Simulation summary

## monoclinic ZrO2 (P21/c), coherent with the (011) plane of the polar phase at -3% biaxial strain, in its own most stable orientation
r²SCAN+rVV10 results
average Born effective charge of Zr: 5.32 e
average Born effective charge of O: -2.66 e